DFT results

Crystal  Symmetry  Case  Theory  Remark  Result
Y2PdSe  R-3m  Te-on-Se substitution (Te(Se)), site fraction 1/7  MS1  -  density of states within about 0.4 eV of the Fermi level 0.599 states/eV per atom
RhPdBi4  P4/mmm  -  PBEsol  -  density of states within about 0.4 eV of the Fermi level 0.512 states/eV per atom; shear modulus (Hill average) 27.19 GPa; Young's modulus (Hill average) 74.24 GPa; elastic constant C11 127.0 GPa; elastic constant C12 84.36 GPa; elastic constant C13 64.68 GPa
TiSn2TaSe8  C2/m  -  SCAN+rVV10  -  density of states within about 0.4 eV of the Fermi level 0.314 states/eV per atom
diiron silicide (Fe2Si)  P-3m1  Sn-on-Fe substitution (Sn(Fe)) (next to 2 Fe and 6 Si), site fraction 1/24  BEEF-vdW  -  density of states within about 0.4 eV of the Fermi level 0.715 states/eV per atom; spin polarisation near the Fermi level 6.01 %; net spin moment of the cell 28.97 μB; largest spin moment on one atom 2.645 μB
In2AlN2P  Pm  -  LDA  -  density of states within about 0.4 eV of the Fermi level 0.061 states/eV per atom
Y18Sn6PTe11  C2  -  r2SCAN  -  density of states within about 0.4 eV of the Fermi level 0.288 states/eV per atom
In2Al2N3P  Pm  neutral N vacancy (V(N)) (site 1 of 3), 32-atom supercell  HSE12s  -  density of states within about 0.4 eV of the Fermi level 0.094 states/eV per atom
CoPtNi3Al5  P4mm  Ga-on-Al substitution (Ga(Al)) (site 5 of 5), site fraction 1/20  r2SCAN  -  density of states within about 0.4 eV of the Fermi level 0.441 states/eV per atom
Mg3Sc6O  R-3m  neutral Mg antisite on the Sc site (Mg(Sc)) (site 1 of 2), 40-atom supercell  r2SCAN  -  density of states within about 0.4 eV of the Fermi level 1.199 states/eV per atom
D022 niobium trialuminide  -  Sc-on-Nb substitution (Sc(Nb)), 11.1% Sc doping  r²SCAN+rVV10  -  density of states within about 0.4 eV of the Fermi level 0.207 states/eV per atom
HfTiTe4  P-3m1  As-on-Te substitution (As(Te)) (site 2 of 4), site fraction 1/24  r²SCAN+rVV10  -  density of states within about 0.4 eV of the Fermi level 0.316 states/eV per atom
VMo8  I4/mmm  neutral vanadium antisite on the Mo site (next to 8 Mo), 27-atom supercell  HSE06  -  density of states within about 0.4 eV of the Fermi level 0.445 states/eV per atom
Hf2CoNiSi2  R3m  Sb substituting for Si (next to 3 Co and 1 Ni), 1 in 8  r2SCAN  -  density of states within about 0.4 eV of the Fermi level 0.688 states/eV per atom; spin polarisation near the Fermi level -31.59 %; net spin moment of the cell 2.663 μB; largest spin moment on one atom 0.682 μB
TiGaF6  R-3  neutral Ga vacancy (V(Ga)), 32-atom supercell  PBEsol  -  density of states within about 0.4 eV of the Fermi level 0.348 states/eV per atom; spin polarisation near the Fermi level 45.69 %; net spin moment of the cell 0.999 μB; largest spin moment on one atom 0.585 μB
MgTaRu2  Fm-3m  Hf-on-Ta substitution (Hf(Ta)), 25% Hf doping  PBEsol  doubtful: differences from other cells or methods may come from unequal k-meshes, smearings or other settings  density of states within about 0.4 eV of the Fermi level 0.794 states/eV per atom
RuFeIr6  P4/mmm  Co-on-Fe substitution (Co(Fe)), site fraction 1/4  r2SCAN  -  density of states within about 0.4 eV of the Fermi level 0.857 states/eV per atom; spin polarisation near the Fermi level 2.85 %; net spin moment of the cell 1.338 μB; largest spin moment on one atom 3.352 μB
Cu3TaNbO8  P1  -  AM05  not the ground state  density of states within about 0.4 eV of the Fermi level 0.415 states/eV per atom; spin polarisation near the Fermi level -14.11 %; largest spin moment on one atom 0.496 μB
ZrMnZn3Cu  R3m  -  PBEsol  -  density of states within about 0.4 eV of the Fermi level 0.614 states/eV per atom; spin polarisation near the Fermi level -82.33 %; largest spin moment on one atom 2.730 μB; magnetocrystalline anisotropy (positive for an easy axis) 0.002 meV/atom; magnetocrystalline anisotropy per volume (positive for an easy axis) 0.020 MJ/m³; orbital moment of the most magnetic element 0.016 μB
MgYAu2  P63/mmc  -  r2SCAN  -  density of states within about 0.4 eV of the Fermi level 0.506 states/eV per atom
Ca3ZnN  Pm-3m  O-on-N substitution (O(N)), site fraction 1/8  HSE06  doubtful  density of states within about 0.4 eV of the Fermi level 0.471 states/eV per atom
Ti2Mo2Ru  I4/mmm  Mg-on-Ti substitution (Mg(Ti)), site fraction 1/10  r²SCAN+D3(BJ)-ATM  -  density of states within about 0.4 eV of the Fermi level 0.619 states/eV per atom
Sr2Pd4SnSb3  P-4m2  neutral interstitial Sr (Sr(i)), 30-atom supercell  PBEsol  -  density of states within about 0.4 eV of the Fermi level 0.446 states/eV per atom
Sc4RuZnGa2  R-3m  Ir-on-Ru substitution (Ir(Ru)), site fraction 1/4  PBEsol  -  density of states within about 0.4 eV of the Fermi level 0.481 states/eV per atom
Mg2HfGa5  C2/m  Si-on-Ga substitution (Si(Ga)) (next to 8 Ga and 4 Hf), site fraction 1/20  r²SCAN+SOC  doubtful  density of states within about 0.4 eV of the Fermi level 0.331 states/eV per atom